First-principles data

Within r²SCAN, rhombohedral La-Mg-Zn-Ga compound La4MgZn2Ga in R-3m is found to have a La–Ga nearest-neighbor distance of 3.15 Å, a La–Zn nearest-neighbor distance of 3.18 Å and a La–Mg nearest-neighbor distance of 3.36 Å.

Within r²SCAN, rhombohedral Na3Ba(NO3)4 in R32 is found to have a N–O nearest-neighbor distance of 1.25 Å, a Na–O nearest-neighbor distance of 2.32 Å and a Ba–O nearest-neighbor distance of 2.68 Å.

Within r²SCAN, orthorhombic V-Co-Ni-Pt compound VCoNiPt in Pmmm is found to have a Ni–Pt nearest-neighbor distance of 2.57 Å and a V–Co nearest-neighbor distance of 2.57 Å.

Within r²SCAN, tetragonal rubidium europium molybdenum oxide RbEuMo2O8 in P4/nnc is found to have a Mo–O nearest-neighbor distance of 1.77 Å, a Eu–O nearest-neighbor distance of 2.42 Å and a Rb–O nearest-neighbor distance of 3.06 Å.

Within r2SCAN+rVV10, Rb3Ag2RhCl9 in P-3m1 is found to have a Rh–Cl nearest-neighbor distance of 2.36 Å, an Ag–Cl nearest-neighbor distance of 2.52 Å and a Rb–Cl nearest-neighbor distance of 3.52 Å.

Within r2SCAN+U+rVV10, AgMoBr6 in R-3 is found to have a Mo–Br nearest-neighbor distance of 2.56 Å and an Ag–Br nearest-neighbor distance of 2.74 Å.

triclinic Na3MoO4(IO3) in P-1 was studied in r²SCAN, where its Mo–O nearest-neighbor distance equals 1.76 Å, its I–O nearest-neighbor distance equals 1.81 Å and its Na–O nearest-neighbor distance equals 2.27 Å.

monoclinic Ba4Bi3SbO12 in C2/m was studied in r²SCAN, where its Sb–O nearest-neighbor distance equals 2.00 Å, its Bi–O nearest-neighbor distance equals 2.12 Å and its Ba–O nearest-neighbor distance equals 2.70 Å.

monoclinic RaCoPoO6 in C2 was studied in r2SCAN+U, where its Co–O nearest-neighbor distance equals 1.84 Å, its Po–O nearest-neighbor distance equals 2.04 Å and its Ra–O nearest-neighbor distance equals 2.76 Å.

Within r2SCAN+rVV10, monoclinic cesium scandium arsenide Cs3Sc2As3 in P2_1/m is found to have a Sc–As nearest-neighbor distance of 2.60 Å and a Cs–As nearest-neighbor distance of 3.53 Å.

Within r²SCAN, orthorhombic Ba-La-Ni compound BaLaNi10 in Pmmm is found to have a distance between nearest nickel atoms of 2.41 Å, a La–Ni nearest-neighbor distance of 2.85 Å and a Ba–Ni nearest-neighbor distance of 2.95 Å.

Within r2SCAN+rVV10, C13H12N4O3S in P21/m is found to have a C–H nearest-neighbor distance of 1.08 Å, a C–O nearest-neighbor distance of 1.22 Å, a C–N nearest-neighbor distance of 1.34 Å, a distance between nearest carbon atoms of 1.38 Å and a C–S nearest-neighbor distance of 1.72 Å.